amorphous Al2O3 between Mo(110) electrodes, model's 4 Mo atoms bonded to ten Mo and one Al in the electrode in a stack; PBEsol on r²SCAN geometries (remark: atoms' shifts narrowly missed their lab check; one small model of the interface; the stack has a lower, rebuilt form); mean initial-state Mo 3d binding-energy shift (relative to the mean line inside the electrode) -0.28 eV; lowest initial-state Mo 3d binding-energy shift (relative to the mean line inside the electrode) -0.51 eV; highest initial-state Mo 3d binding-energy shift (relative to the mean line inside the electrode) -0.15 eV
Mo(110)/monoclinic HfO2(010)/Mo(110) with an excess of 5.6 O atoms nm⁻², model's 2 Mo atoms bonded to six Mo and three O in the electrode in a stack; PBEsol on r²SCAN geometries (remark: atoms' shifts narrowly missed their lab check; one small model of the interface); mean initial-state Mo 3d binding-energy shift (relative to the mean line inside the electrode) 0.67 eV; lowest initial-state Mo 3d binding-energy shift (relative to the mean line inside the electrode) 0.63 eV; highest initial-state Mo 3d binding-energy shift (relative to the mean line inside the electrode) 0.70 eV